DFT results

DFT-r2SCAN run on Sc6Sb2As3Te (C2/m), neutral Sb vacancy, 36-atom cell finished: average outward relaxation of the first-neighbor shell around the defect = 0.053 angstrom, maximum host-atom displacement = 0.064 angstrom
DFT-r2SCAN run on ordered CdS0.6Se0.4 (Immm), point defect Va_{Se} (q = 0), 30 atoms per supercell finished: average outward relaxation of the first-neighbor shell around the defect = 0.109 angstrom, maximum host-atom displacement = 0.134 angstrom
DFT-r2SCAN run on MgFeIr2 (Fm-3m), neutral Ir-on-Mg antisite, 32-atom cell finished: average outward relaxation of the first-neighbor shell around the defect = -0.001 angstrom, maximum host-atom displacement = 0.017 angstrom
DFT-r2SCAN run on ordered In1.5Ga1.5S4 (Imm2), point defect Va_{In} (q = 0) (4-fold site), 28 atoms per supercell finished: average outward relaxation of the first-neighbor shell around the defect = -0.049 angstrom, maximum host-atom displacement = 0.243 angstrom
DFT-r2SCAN run on Mo5CuAl2 (P-4m2), point defect Va_{Mo} (q = 0) (next to 4 Al, 2 Cu and 8 Mo), 32 atoms per supercell finished: average outward relaxation of the first-neighbor shell around the defect = -0.013 angstrom, maximum host-atom displacement = 0.123 angstrom
DFT-PBEsol run on RaHfS3 (Pm), point defect Va_{S} (q = 0) (site 1 of 2), 30 atoms per supercell finished: average outward relaxation of the first-neighbor shell around the defect = 0.108 angstrom, maximum host-atom displacement = 0.291 angstrom
DFT-r2SCAN run on Ca2AgGa6Sn (P-4m2), point defect Sn_{Ca} (q = 0), 30 atoms per supercell finished: average outward relaxation of the first-neighbor shell around the defect = 0.004 angstrom, maximum host-atom displacement = 0.065 angstrom
DFT-r2SCAN run on YSc4AlN6 (Cm), point defect Va_{N} (q = 0) (next to 2 Al and 4 Sc), 24 atoms per supercell finished: average outward relaxation of the first-neighbor shell around the defect = 0.079 angstrom, maximum host-atom displacement = 0.130 angstrom
DFT-r2SCAN run on LaRu2Sb2 (P4/nmm), point defect Va_{Ru} (q = 0) (5-fold site), 30 atoms per supercell finished: average outward relaxation of the first-neighbor shell around the defect = -0.007 angstrom, maximum host-atom displacement = 0.057 angstrom
DFT-r2SCAN run on Y2Ir3Ga (R-3m), point defect Ga_{Ir} (q = 0), 24 atoms per supercell finished: average outward relaxation of the first-neighbor shell around the defect = 0.021 angstrom, maximum host-atom displacement = 0.100 angstrom
DFT-r2SCAN run on PdNi2Ge2Si (P4mm), point defect Va_{Pd} (q = 0), 24 atoms per supercell finished: average outward relaxation of the first-neighbor shell around the defect = -0.030 angstrom, maximum host-atom displacement = 0.159 angstrom
DFT-r2SCAN run on MgZn3S2Se2 (Pm), neutral S vacancy (next to 4 Zn), 32-atom cell finished: average outward relaxation of the first-neighbor shell around the defect = -0.204 angstrom, maximum host-atom displacement = 0.628 angstrom
DFT-PBEsol run on Hg5O4Br2 (Ibam), point defect Va_{Hg} (q = 0) (site 2 of 3), 44 atoms per supercell finished: average outward relaxation of the first-neighbor shell around the defect = 0.093 angstrom, maximum host-atom displacement = 0.885 angstrom
DFT-r2SCAN run on Hf6GeAs2 (P31m), point defect Ge_{As} (q = 0), 27 atoms per supercell finished: average outward relaxation of the first-neighbor shell around the defect = -0.002 angstrom, maximum host-atom displacement = 0.007 angstrom
DFT-PBEsol run on LiLa2CuO2S2 (P-4m2), point defect Va_{Li} (q = 0), 32 atoms per supercell finished: average outward relaxation of the first-neighbor shell around the defect = -0.007 angstrom, maximum host-atom displacement = 0.078 angstrom
DFT-r2SCAN run on Fe4CoNi7 (P-1), point defect Fe_{Ni} (q = 0) (site 4 of 4), 24 atoms per supercell finished: average outward relaxation of the first-neighbor shell around the defect = 0.011 angstrom, maximum host-atom displacement = 0.052 angstrom
r²SCAN+D3(BJ) run on W2V2S7Se (Cm), point defect Va_{V} (q = 0) (site 1 of 2), 24 atoms per supercell (remark: doubtful: the cell, or its vacuum, may be too small for this result) finished: average outward relaxation of the first-neighbor shell around the defect = 0.120 angstrom, maximum host-atom displacement = 0.640 angstrom
DFT-HSE06 run on Ba4BiI5 (Immm), neutral I vacancy (6-fold site), 30-atom cell finished: average outward relaxation of the first-neighbor shell around the defect = -0.100 angstrom, maximum host-atom displacement = 0.397 angstrom
DFT-r2SCAN run on ordered CdS0.5Se0.5 (Pm), point defect Va_{Se} (q = 0) (site 2 of 3), 24 atoms per supercell finished: average outward relaxation of the first-neighbor shell around the defect = -0.268 angstrom, maximum host-atom displacement = 0.761 angstrom
DFT-r2SCAN run on Cd2Hg2SeTe3 (Amm2), point defect Te_{Cd} (q = 0) (next to 2 Se and 2 Te), 32 atoms per supercell finished: average outward relaxation of the first-neighbor shell around the defect = 0.148 angstrom, maximum host-atom displacement = 0.413 angstrom
DFT-r2SCAN run on CrV2WN4 (P-6m2), point defect W_{Cr} (q = 0), 32 atoms per supercell finished: average outward relaxation of the first-neighbor shell around the defect = 0.028 angstrom, maximum host-atom displacement = 0.055 angstrom
DFT-PBEsol run on FrMnF3 (Pm-3m), point defect Va_{Mn} (q = 0), 30 atoms per supercell finished: average outward relaxation of the first-neighbor shell around the defect = 0.377 angstrom, maximum host-atom displacement = 0.441 angstrom
DFT-r2SCAN run on Rh7In (Fm-3m), point defect Va_{Rh} (q = 0) (next to 2 In and 10 Rh), 32 atoms per supercell finished: average outward relaxation of the first-neighbor shell around the defect = -0.013 angstrom, maximum host-atom displacement = 0.149 angstrom
DFT-PBEsol run on MoMn2Co (Fm-3m), point defect Va_{Mo} (q = 0), 32 atoms per supercell (remark: doubtful) finished: average outward relaxation of the first-neighbor shell around the defect = -0.106 angstrom, maximum host-atom displacement = 0.106 angstrom
DFT-r2SCAN run on Sr2Zn3InAl4 (P-4m2), point defect Va_{Al} (q = 0) (site 1 of 3), 30 atoms per supercell finished: average outward relaxation of the first-neighbor shell around the defect = -0.028 angstrom, maximum host-atom displacement = 0.118 angstrom
DFT-r2SCAN run on FrPbF3 (R3c), point defect Va_{F} (q = 0), 30 atoms per supercell finished: average outward relaxation of the first-neighbor shell around the defect = -0.258 angstrom, maximum host-atom displacement = 0.417 angstrom
DFT-r2SCAN run on Hf2Mo3Cr (R-3m), point defect Cr_{Mo} (q = 0), 24 atoms per supercell finished: average outward relaxation of the first-neighbor shell around the defect = -0.045 angstrom, maximum host-atom displacement = 0.051 angstrom
DFT-r2SCAN run on Zr2S3 (P-31c), point defect Va_{Zr} (q = 0) (site 1 of 3), 40 atoms per supercell finished: average outward relaxation of the first-neighbor shell around the defect = 0.043 angstrom, maximum host-atom displacement = 0.112 angstrom
DFT-r2SCAN run on Hg7Se2Te5 (Cm), point defect Va_{Se} (q = 0) (site 1 of 2), 42 atoms per supercell finished: average outward relaxation of the first-neighbor shell around the defect = 0.027 angstrom, maximum host-atom displacement = 2.114 angstrom
r²SCAN+D3(BJ) run on V2WMoS8 (P3m1), point defect Mo_{V} (q = 0) (site 1 of 2), 36 atoms per supercell finished: average outward relaxation of the first-neighbor shell around the defect = 0.033 angstrom, maximum host-atom displacement = 0.037 angstrom
DFT-r2SCAN run on GaAl6P3As4 (P-1), neutral P vacancy (site 2 of 2), 28-atom cell finished: average outward relaxation of the first-neighbor shell around the defect = 0.258 angstrom, maximum host-atom displacement = 0.322 angstrom
DFT-r2SCAN run on Cd3Zn4O7 (R3m), neutral Zn-on-Cd antisite (site 1 of 3), 42-atom cell finished: average outward relaxation of the first-neighbor shell around the defect = -0.189 angstrom, maximum host-atom displacement = 0.227 angstrom